Computed values

* fluorite calcium fluoride, point defect $\mathrm{Ar_{i}}$: DD-RSH-CAM nearest-neighbour distance d$_{NN}$ of Ar (neighbour: F), charge 0 2.51 angstrom
* 4H-silicon carbide in P6$_{3}$mc, $\mathrm{Mg_{Si}}$-$\mathrm{Sc_{Si}}$ complex, 4H polytype, charge -1, spin 1, on the hexagonal site of Si and the quasi-cubic site of Si, about C1 symmetry, nucleus: Sc with 4 C at 2.10 to 2.18 Å, part of the defect, 2.1 Å from the atom with the most spin: HSE06 (remark: not checked against measurements; the ground state is unsure) C$_{Q}$(⁴⁵Sc) 9.91 MHz, asymmetry parameter of the electric-field-gradient (EFG) tensor 0.24
* one extra Mo atom in a BPSG network with three B and two P to every 14 Si, charge state +1, averaged over the lowest-energy site in each cell: r²SCAN (remark: this method missed its lab check; the glass is a bond-switching model) distance from Mo to its nearest neighbor 1.90 angstrom
* amorphous In-Ga-Zn oxide (In:Ga:Zn = 1:1:2), O atom (neighbours Ga at 1.87 Å (which has 4 O), Zn at 1.90 Å (3 O), In at 2.25 Å (6 O); 3.27 Å from the defect) at an O vacancy holding one H (charge 0; as H on metal; the missing O was bonded to 1 In, 1 Ga and 2 Zn; nearest metals In at 1.6 Å, Zn at 2.3 Å, Zn at 2.4 Å, Ga at 2.4 Å and Ga at 3.5 Å): LAK on r²SCAN geometries (remark: a learned potential made the glass; this form is never the stable one in HSE06) integrated s spin density within the atom's PAW sphere 0.004 electrons, spin-up minus spin-down p occupancy of the atom's PAW sphere 0.061 electrons
* hydroxylated monoclinic HfO$_{2}$ ($\bar{1}$11) with terminal and bridging OH densities of 2.3 and 2.3 nm⁻² respectively, reaction O-H* + GeF4 → O-GeF3* + HF (first ligand exchange), periodic cell with a 1.31 nm² cross section: r²SCAN+rVV10 (remark: this method missed its lab check on barriers; other bonds change too) barrier height ΔE‡ referenced to the adsorbed reactant state 1.23 eV, overall ΔE‡ including the desorption step (greatest rise from any state to any that follows it) 1.36 eV
* (Zn, Sn)-codoped AlN in the rocksalt structure (4.17% and 4.17% of cation sites, respectively), fully relaxed, single Al$_{44}$Zn$_{2}$Sn$_{2}$N$_{48}$ SQS: r²SCAN+rVV10 (remark: this method missed its lab check) energy difference from the wurtzite phase, E − E$_{wurtzite}$ 360.7 meV per formula unit
* H-decorated N dangling bond with two Si neighbours near the interface of Si$_{3}$N$_{4}$ on the polar surfaces of GaN, 5.3 Å deep in a-Si$_{3}$N$_{4}$ on Ga-face GaN (0001), interface 1: r²SCAN (remark: one site in one model; a lower structure may be missing; a form with H as a separate proton is probably lower; not checked against measurements) E$_{bind}$ of H (isolated-atom reference, positive = stable against loss of the atom), same charge 0 with and without the atom 4.36 eV, binding energy relative to an isolated H atom (positive if bound) with the Fermi level at the valence band maximum of GaN 3.36 eV
* inward diffusion of B at the Mo/Si-terminated tetragonal MoSi$_{2}$(110) surface, 1.9 B atoms/nm², from the lowest-energy site within 2.15 Å below the surface to the lowest-energy site at a depth of 2.15–4.3 Å: rev-vdW-DF2 + harmonic transition-state theory (remark: not checked against measurements; metastable, as a structure with a displaced host atom lies lower; the saddle leads to a state with a displaced host atom) log10 k (k in s⁻¹) at 200 °C -6.6, log10 k (k in s⁻¹) at 300 °C -3.2, log10 k (k in s⁻¹) at 400 °C -0.8
* non-crystalline Ga-Zn oxide of metal composition Ga:Zn = 5:1, Zn atom (neighbours O at 1.92, 2.00, 2.04 and 2.12 Å; nearest metal Ga at 3.08 Å; 2.84 Å from the defect) at interstitial H (charge +1; as a hydroxyl; nearest metals Ga at 2.3 Å, Zn at 2.4 Å, Zn at 2.8 Å, Ga at 3.0 Å and Ga at 3.3 Å): HSE06 on r²SCAN geometries (remark: such values missed their lab check; a learned potential made the glass) ⁶⁷Zn quadrupole coupling constant (C_Q) -26.4 MHz, EFG tensor asymmetry 0.71
* adsorbed I atom on Si-terminated tetragonal WSi$_{2}$(112) in the presence of preadsorbed Cl (4.8 atoms nm⁻²), simulation cell of 1.24 nm² in the surface plane: RPBE//rev-vdW-DF2 (remark: the same calculation in rev-vdW-DF2 missed its lab check on clean surfaces; the surface itself rearranges; the layer rearranges into a higher form than its reference, and a lower one may exist) adsorbate binding energy (negative = attractive) -1.14 eV, change in adsorption energy relative to the clean surface (positive = weaker binding) 1.22 eV
* gaseous Mo(CH3CH(CH3)O)I3: PBE0-D3(BJ)//ωB97X-D3(BJ) (remark: the singlet is spin-contaminated, so the true gap may be twice this) relative energy of the singlet (triplet taken as zero) 32.0 kJ mol⁻¹
* BaZrO$_{3}$ (perovskite, 8 f.u. cell, 1 Si in place of Zr), stress-free cell, SG Cm: HSE06 on r²SCAN+rVV10 geometries (remark: not checked against measurements; its symmetry isn't settled) calculated band gap 4.66 eV
* gaseous WOCl4(OMe2), name: tetrachloro(dimethyl ether)oxotungsten: binary-encounter-Bethe (BEB) theory on G0W0 levels//ωB97X-D3(BJ) (remark: not checked against measurements) total ionization cross section at an incident electron energy of 100 eV 26.7 Å², total ionization cross section at an incident electron energy of 200 eV 21.2 Å², total ionization cross section at an incident electron energy of 500 eV 12.4 Å², total ionization cross section at an incident electron energy of 1000 eV 7.54 Å²
* reaction 2 Mo(CO)6(g) + 3/2 (CH3)2NNH2(g) → Mo2N(s) + 3/2 HN(CH3)2(g) + 12 CO(g) + 1/2 NH3(g): optB88-vdW//rev-vdW-DF2 (remark: this method missed its lab check, putting depositions too far uphill) electronic reaction energy ΔE$_{r}$ 7.52 eV, reaction free energy at 200 °C with each gas at 1 bar -0.47 eV, reaction free energy at 300 °C with each gas at 1 bar -1.98 eV, reaction free energy at 400 °C with each gas at 1 bar -3.47 eV
* aqueous cleavage of the Si-C bond of SiF$_{3}$-C$_{2}$H$_{5}$ (a cluster model of a low-k film, as made or after a plasma) by HF$_{2}$⁻, with 3 extra explicit water molecules and 1 M etchant, via an associative route: ωB97M-V/C-PCM//B3LYP-D4 (remark: this method missed its lab check; the change with temperature is unreliable) log10 of the per-bond transition state theory rate in s⁻¹ at 80 °C in 1 M etchant -6.1
* alpha-aluminum oxide in R$\bar{3}$c, point defect $\mathrm{Pd_{Al}}$, charge -1, spin 1, about C3 symmetry, nucleus: Al with 6 O at 1.89 to 1.95 Å, 2.68 Å from the atom with the most spin: HSE06 (remark: the isotropic part lacks core polarization) ²⁷Al principal hyperfine constant A$_{ii}$ (smallest in magnitude) -1.67 MHz, ²⁷Al principal hyperfine constant A$_{ii}$ (middle in magnitude) -3.81 MHz, largest-magnitude principal value of the ²⁷Al hyperfine tensor -3.81 MHz
* an adlayer of atomic O on Rh(100), 1.16 nm² cell: optB88-vdW//rev-vdW-DF2 (remark: the surface itself rearranges; may be far too high, as forms that rebuild the surface were set aside) average formation energy per adsorbed species at 13.8 per square nanometre, relative to O$_{2}$ in the gas phase -1.57 eV, average formation energy per adsorbed species at 16.3 per square nanometre, relative to O$_{2}$ in the gas phase -1.41 eV, average formation energy per adsorbed species at 17.2 per square nanometre, relative to O$_{2}$ in the gas phase -1.29 eV
* ligand redistribution VCl$_{4}$(g) + Zn(C$_{2}$H$_{5}$)$_{2}$(g) → V(C$_{2}$H$_{5}$)Cl$_{3}$(g) + Zn(C$_{2}$H$_{5}$)Cl(g): r²SCAN-D4//ωB97X-D3(BJ) (remark: not checked against measurements) reaction enthalpy ΔH$_{r}$ (298 K) -45.5 kJ mol⁻¹
* aqueous-phase scission of the gallium–nitrogen bond in Ga(NH$_{2}$)$_{2}$(NH$_{3}$)-NHGa(NH$_{2}$)$_{2}$(NH$_{3}$) (a molecular model for GaN) by H$_{3}$PO$_{4}$, extra explicit waters: 3, etchant: 1 M, path: new group binds to the metal first: B3LYP-D4/C-PCM (remark: this method missed its lab check; the metal has fewer neighbors than in many solids, so may react far more easily than its film; the metal may hold too few waters; ωB97M-V's barriers on metals are below measured ones; forms with a further bridge, which can be much lower, were left out) free-energy increase ΔG at 25 °C between the two states identified by ωB97M-V as setting the barrier 41.2 kJ mol⁻¹
* 2nd intermediate of water cleaving the Si–N bond of SiF$_{3}$–N(CH$_{3}$)SiH$_{3}$ (cluster model, SiCN) in aqueous solution, 3 further explicit waters, in pure water, associative path; at this point: adduct: ωB97M-V/SMD//B3LYP-D4 Wiberg bond order (WBO) of the silicon–nitrogen bond to the leaving group 0.42, central Si atomic charge (IAO) 2.00 e, intrinsic atomic orbital (IAO) charge of the departing nitrogen -0.79 e, Si-O Wiberg bond order (new bond) 0.73
* reaction Hf(cyclo[CCHCHCHCH])Cp(NH)* → HfCp(NH)* + cyclo[CCHCHCHCH]* on Hf/N-terminated HfN(100): harmonic transition-state theory on RPBE//rev-vdW-DF2 log10 k$_{f}$(200 °C) in s⁻¹ 1.9, log10 k$_{f}$(300 °C) in s⁻¹ 3.7, log10 k$_{f}$(400 °C) in s⁻¹ 5.0, log10 of the reverse reaction rate per site in s⁻¹ at unit coverages and 300 °C 11.0
* reaction Cu(C2H4)* → Cu* + C2H4* on Al/Cu-terminated η2-CuAl(001) (axes b < c < a): RPBE//rev-vdW-DF2 barrier height from the adsorbed reactant to the transition state 0.57 eV
* non-crystalline Ga-Zn oxide of metal composition Ga:Zn = 1:2, O atom (bonded to 2 Ga and 1 Zn; 2.81 Å from the defect) at interstitial H (charge -1; as H on metal; nearest metals Ga at 1.6 Å, Ga at 2.4 Å, Zn at 3.0 Å, Zn at 3.2 Å and Zn at 3.3 Å): r²SCAN (remark: such values missed their lab check; a learned potential made the glass; usually not the lowest form at this charge; includes a lasting rearrangement of the glass) oxygen-17 quadrupolar coupling C_Q 4.72 MHz, EFG tensor asymmetry 0.77
* non-crystalline In-Ga oxide of metal composition In:Ga = 1:2, O atom (bonded to 1 In and 3 Ga; 3.64 Å from the defect) at an O vacancy (charge +2; the missing O was bonded to 2 Ga; nearest metals Ga at 2.2 Å, Ga at 2.7 Å, Ga at 2.9 Å, In at 3.4 Å and In at 3.5 Å): HSE06 on r²SCAN geometries (remark: such values missed their lab check; a learned potential made the glass) oxygen-17 quadrupolar coupling C_Q -4.43 MHz
* reaction Si3H8* → SiH3SiHSiH3* + H* on Si-terminated C54-TiSi2(111) precovered with 3.9 (Cp) per nm², simulation cell of 1.82 nm² in the surface plane: RPBE//rev-vdW-DF2 (remark: the layer has a lower arrangement that the search missed; the surface itself rearranges; the layer rearranges into a higher form than its reference, and a lower one may exist; the barrier may be too low, as DFT didn't follow the whole path; the clean surface was searched harder than the layer; it binds differently on the clean surface; the clean surface's cell may differ in width; the clean surface's value is doubtful) E$_{TS}$(covered) − E$_{TS}$(clean), both relative to the gas phase 2.70 eV
* ligand redistribution CrO$_{2}$Cl$_{2}$(g) + AlH(CH$_{3}$)$_{2}$(g) → CrH(O)$_{2}$Cl(g) + Al(CH$_{3}$)$_{2}$Cl(g): CCSD(T)//ωB97X-D3(BJ) (remark: not checked against measurements; one step's saddle wasn't found in DFT; its basis overbinds saddles with such heavy atoms, so the barrier is probably too low) relative enthalpy ΔH of the singlet TS in step 1 of 2 at 298 K (separated reactants as zero) -17.8 kJ mol⁻¹
* amorphous In2O3, O atom (bonded to 4 In; 2.87 Å from the defect) at interstitial H (charge -1; as H on metal; nearest metals In at 2.1 Å, In at 2.2 Å, In at 2.4 Å, In at 2.5 Å and In at 3.2 Å): r²SCAN (remark: such values missed their lab check; a learned potential made the glass; usually not the lowest form at this charge; includes a lasting rearrangement of the glass) oxygen-17 quadrupolar coupling C_Q -3.11 MHz, EFG tensor asymmetry 0.66
* As vacancy near the interface of pseudomorphic Al$_{0.25}$Ga$_{0.75}$As on GaAs(001), 7.8 Å from interface 2 on the Al$_{0.25}$Ga$_{0.75}$As side, at a site with 1 Al and 3 Ga nearest neighbours: HSE06 (remark: one site in one model; a metastable level; not converged with the cell's size; this method missed its lab check; includes rebonding) vertical trap level above E$_{V}$ of GaAs, charge state -1 → -2 1.60 eV, lattice relaxation energy following the vertical -1 → -2 transition 0.45 eV, vertical trap level above E$_{V}$ of GaAs, charge state -2 → -1 0.71 eV, lattice relaxation energy following the vertical -2 → -1 transition 0.44 eV, mass-weighted displacement ΔQ between charge states -1 and -2 11.0 amu^½ Å
* zircon (ZrSiO$_{4}$), $\mathrm{Al_{Si}}$-$\mathrm{V_{O}}$ complex, lowest-energy configuration for each charge state: DD-r²SCAN (remark: not checked against measurements) relaxation volume in charge state 0 1.6 Å3
* zinc-blende GaAs in F-43m, Si on As's site next to Zn on Ga's site, charge -1, spin 1/2, about C3v symmetry, nucleus: Si with 3 Ga at 2.38 Å and 1 Zn at 2.55 Å, part of the defect and with the most spin: DD-PBE0 on HSE06 geometries (remark: the isotropic part lacks core polarization) Si-29 contact hyperfine constant -33.0 MHz, axial spin-dipolar term b of the ²⁹Si A-tensor (A∥ = a$_{iso}$ + 2b) -40.7 MHz
* CH$_{3}$(ads) → CH$_{2}$(ads) + H(ads) on Ir(211) (CH$_{3}$ precoverage 8.2 nm⁻²), simulation cell of 1.09 nm² in the surface plane: harmonic transition-state theory on rev-vdW-DF2 (remark: this method missed its lab check on clean surfaces' barriers; the barrier may be too high, as the path starts above the reactants' lowest state) log10 k$_{f}$(200 °C) in s⁻¹ 8.3, log10 k$_{f}$(300 °C) in s⁻¹ 9.1, log10 k$_{f}$(400 °C) in s⁻¹ 9.7
* a-Ga$_{2}$O$_{3}$, Ga atom (bonded to 5 O; to 4 O without the defect; 2.49 Å from the defect) at interstitial H (charge -1; as H on metal; nearest metals Ga at 1.5 Å, Ga at 2.5 Å, Ga at 2.8 Å, Ga at 3.2 Å and Ga at 3.4 Å): LAK on r²SCAN geometries (remark: such values missed their lab check; a learned potential made the glass; usually not the lowest form at this charge; the sign means little, as η is near 1) gallium-71 quadrupolar coupling C_Q -20.8 MHz